Formula & Symmetry & Method & Result \\
\hline
OsWV & P-3m1, no. 164 & r²SCAN & crystal density 16.29 g/cm³; cohesion energy 7.05 eV per atom; density of states at the Fermi level 0.80 per eV per atom \\
Cd4PtMg & F-43m, no. 216 & r²SCAN & cell volume per atom 19.6 Å³ per atom \\
TiMgLa2O6 & P21/c, no. 14 & r²SCAN & ε_elec from r2SCAN 4.81 \\
Al3O3N & Pm-3m & r2SCAN+rVV10 & formation energy -2.64 eV per atom \\